Ag2MnF6 (P42/mnm)
functional: r2SCAN+U
valence band edge splitting ΔEv between spin channels: 0.05 eV
spin splitting between the conduction band edges: 1.28 eV

Co2Fe3Cr(PO4)6 (R3)
functional: r2SCAN+U
valence band edge splitting ΔEv between spin channels: 0.16 eV
spin splitting between the conduction band edges: 2.15 eV